Calculated properties

With r2SCAN, we obtain for interstitial O atom in the vicinity of the a-SiO2/a-InGaZnO4 interface (in a-InGaZnO4, 5.7 Å from interface 1, bonded to 1 In, 1 O and 1 Zn for q = +2, to 2 Ga, 1 In and 1 Zn for q = -2) (remark: one site in one model; a metastable level in HSE06; the glass itself may hold the carrier; the defect moves or rebonds away from this site; the same calculation in HSE06 missed its lab check) a defect level (0/-1) above EV of a-InGaZnO4 of 1.28 eV.